Simulation summary

compound  space group  theory  remark  E$_f$ [eV atom⁻¹]  expt.
GeBi$_2$Te$_4$  R$\bar{3}$m  r²SCAN  doubtful: it includes the strain energy of another functional's geometry  0.02  formation enthalpy = -114 kJ/mol, or -0.169 eV/atom
SiSn  P3m1  PET-OMat-S (machine-learned potential)  -  0.17  -